Calculated properties

- monoclinic InCoTi₂ (C2/m): r2SCAN volume 17 Å³/atom
- rhombohedral SnZrHfS₆ (R3): rVV10 volume 23 Å³/atom
- orthorhombic SnGe₃ (Imm2): r2SCAN+D3(BJ) volume 25 Å³/atom
- trigonal In₂Cu₃ (P3̄m1): PBEsol volume 16 Å³/atom